First-principles data

According to ωB97M-V/SMD//B3LYP-D4, the intermediate in the aqueous cleavage of the Si-O bond of Si(OH)3-OSi(OH)3 (a cluster model of SiO2) by water (4 further explicit waters, in pure water, associative path; at this point: adduct) has a Si–O(leaving group) Wiberg bond index of 0.48, an intrinsic atomic orbital (IAO) charge on the Si center of 1.87 e and a leaving O atom charge (IAO) of -1.02 e.

At the r²SCAN + Landauer transport level, Al substituting for Ti at the (011) twin boundary in C54 TiSi2 (3.53 solute atoms per nm², with a the shortest axis and c the longest) (remark: this method missed its lab check on pure metals' clean boundaries; may not be converged) shows an additional specific resistance due to the solute of 1.16 fΩ m², an AR of 1.98 fΩ m², an electron reflection coefficient R (mean) of 54.8 % and a Landauer conductance per unit area of 0.2763 ×10¹⁵ S/m².

At the optB88-vdW//rev-vdW-DF2 level, the reaction Ru(C2H5)Cp(CO)2* + O* → Ru(C2H5)Cp(CO)* + CO2* on Ru(0001) precovered with 7.5 O per nm² (1.59 nm² cell) (remark: the same calculation in rev-vdW-DF2 missed its lab check on clean surfaces' barriers; an adsorbed state may be short-lived; the barrier may be too low, as DFT didn't follow the whole path) shows an energy barrier measured from the isolated adsorbed reactants of 1.52 eV.

According to HSE06 on r²SCAN geometries, an In atom (neighbours O at 2.00, 2.06, 2.11 and 2.14 Å; nearest metal Zn at 2.91 Å; 2.48 Å from the defect) at an O vacancy (charge +1; the missing O was bonded to 2 In and 1 Zn; nearest metals Zn at 1.9 Å, In at 2.3 Å, In at 2.5 Å, Ga at 3.1 Å and Ga at 3.8 Å) in low-density amorphous InGaZnO4 (5.24 g/cm³) (remark: not checked against measurements; a learned potential made the glass; this method's Ga and In couplings were 30 to 70% too small in two measured radicals; the isotropic part lacks core polarization; this form is never the stable one in HSE06) has a ¹¹⁵In isotropic hyperfine coupling constant of 99.0 MHz, a smallest-magnitude principal value of the ¹¹⁵In hyperfine tensor of 94.0 MHz, a principal ¹¹⁵In hyperfine coupling constant of intermediate magnitude of 95.0 MHz and a largest-magnitude principal value of the ¹¹⁵In hyperfine tensor of 108 MHz.

At the DLPNO-CCSD(T)/CBS//B3LYP-D4 plus ωB97M-V/SMD solvation level, the H3O⁺-assisted cleavage of the Si–N bond of SiF3-NHSiH3 (a Si3N4 model cluster) by HF in water (3 further explicit waters, etchant at 1 mol/L, its parts already together, an alternative to the lowest path found, associative path) (remark: this method missed its lab check; rough, as a constrained structure stands in for a saddle; the vibrations don't confirm a saddle; a structure keeps a stray imaginary mode; ωB97M-V's Si-N barriers are far below those from measured etch rates) shows an activation free energy at 25 °C (largest rise from the reactants or any earlier minimum) of 56.3 kJ/mol.

At the LAK on r²SCAN geometries level, an In atom (bonded to 5 O and 1 H; to 5 O without the defect; 1.93 Å from the defect) at an O vacancy holding one H (charge +1; as H on metal; the missing O was bonded to 1 In and 3 Zn; nearest metals Zn at 2.0 Å, Zn at 2.1 Å, Zn at 2.4 Å, In at 2.5 Å and In at 3.0 Å) in amorphous In-Ga-Zn oxide (In:Ga:Zn = 3:1:1) (remark: such values missed their lab check, which had only other elements; a learned potential made the glass) shows a C_Q (e²qQ/h) of ¹¹⁵In of 258 MHz.

According to PBEsol + transition-state theory with r²SCAN vibrations, a surface Si vacancy on Si-terminated ZrSi(010) (CrB structure) (ideal cut, lowest-energy termination) (remark: the same calculation in r2SCAN missed its lab check on pure metals' adatoms) has a log10[Dd (cm²/s)] along [001] at T = 300 °C of -20.2, a log10(δD_s / cm³ s⁻¹) at 100 °C along [001], stoichiometric crystal of -59.7, a log10(δD_s / cm³ s⁻¹) at 300 °C along [001], stoichiometric crystal of -42.3 and a log10(δD_s / cm³ s⁻¹) at 400 °C along [001], stoichiometric crystal of -37.5.

According to PBEsol + Boltzmann transport with a constant mean free path, orthorhombic ScNiSn (space group Pnma) (r2SCAN structure, axes b < a < c) (remark: the same calculation in r2SCAN missed its lab check; so anisotropic that a polycrystal's value can lie far from the mean) has an apparent Hall density at T = 295 K based on the magnitude of the average RH of 1.85 ×10²² cm⁻³ and a Hall mobility per nanometre of carrier mean free path (T = 295 K) of 1.94 cm2/V·s.